[r2SCAN+rVV10] a free-standing (010) film of 6 cation layers cut from polar orthorhombic (Pca21) ZrO2, polar axis c, with 1 H2O taken up on each face per 27 Å² cell (remark: not checked against measurements): layer-averaged cation Bader charge (cation layer 1 from the surface, mean of top and bottom) = 2.64 e, layer-averaged cation Bader charge (cation layer 2 from the surface, mean of top and bottom) = 2.67 e, layer-averaged cation Bader charge (cation layer 3 from the surface, mean of top and bottom) = 2.68 e
[r2SCAN+rVV10] vacuum-separated HfO2 (001) slab containing 6 cation planes and constructed from the non-centrosymmetric orthorhombic structure (space group Pca2_1), polar axis c, with 1 × (O²⁻ added on the positive face and O²⁻ taken off on the negative face) per 26 Å² cell, faces named by its polarization as cut (remark: not checked against measurements; the film left that phase as it relaxed, and what it became depends on the search): mean Bader charge of the cations in cation layer 1 from the face the polarization points toward = 2.59 e, mean Bader charge of the cations in cation layer 2 from the face the polarization points toward = 2.65 e, mean Bader charge of the cations in cation layer 3 from the face the polarization points toward = 2.65 e, mean Bader charge of the cations in cation layer 4 from the face the polarization points toward = 2.65 e, mean Bader charge of the cations in cation layer 5 from the face the polarization points toward = 2.65 e, mean Bader charge of the cations in cation layer 6 from the face the polarization points toward = 2.59 e
[r2SCAN+rVV10] a free-standing (101) film of 8 cation layers cut from polar orthorhombic (Pca21) Hf0.5Zr0.5O2, polar axis c, Hf and Zr in alternate planes, at +1.5% biaxial strain, bare (remark: not checked against measurements; it may have no barrier to the lower form; only metastable): mean Bader charge of the cations in cation layer 1 from the face the polarization points toward = 2.57 e, mean Bader charge of the cations in cation layer 2 from the face the polarization points toward = 2.65 e, mean Bader charge of the cations in cation layer 3 from the face the polarization points toward = 2.66 e, mean Bader charge of the cations in cation layer 4 from the face the polarization points toward = 2.67 e, mean Bader charge of the cations in cation layer 5 from the face the polarization points toward = 2.67 e, mean Bader charge of the cations in cation layer 6 from the face the polarization points toward = 2.68 e
[r2SCAN+rVV10] unsupported ultrathin film of rutile-phase SnO2 (P42/mnm) consisting of 4 cation planes parallel to (110), 2×1 cell, with 2 × (O replaced by 2 F) on each face per 43 Å² cell (remark: not checked against measurements): layer-averaged cation Bader charge (cation layer 1 from the surface, mean of top and bottom) = 2.64 e, layer-averaged cation Bader charge (cation layer 2 from the surface, mean of top and bottom) = 2.60 e
[r2SCAN+rVV10] unsupported ultrathin film of rutile-phase TiO2 (P42/mnm) consisting of 4 cation planes parallel to (110), 2×1 lateral supercell (A = 38 Å²), top and bottom surfaces each carrying 2 NH3 (remark: not checked against measurements): layer-averaged cation Bader charge (cation layer 1 from the surface, mean of top and bottom) = 2.33 e, layer-averaged cation Bader charge (cation layer 2 from the surface, mean of top and bottom) = 2.35 e
[r2SCAN+rVV10] (001) slab in vacuum with 8 cation layers cleaved from bulk θ-Al2O3 (space group C2/m), indices in the a, b, c = 11.8, 2.9, 5.6 Å setting, adsorbate-free (remark: not checked against measurements): layer-averaged cation Bader charge (cation layer 1 from the surface, mean of top and bottom) = 2.49 e, layer-averaged cation Bader charge (cation layer 2 from the surface, mean of top and bottom) = 2.50 e, layer-averaged cation Bader charge (cation layer 3 from the surface, mean of top and bottom) = 2.50 e, layer-averaged cation Bader charge (cation layer 4 from the surface, mean of top and bottom) = 2.50 e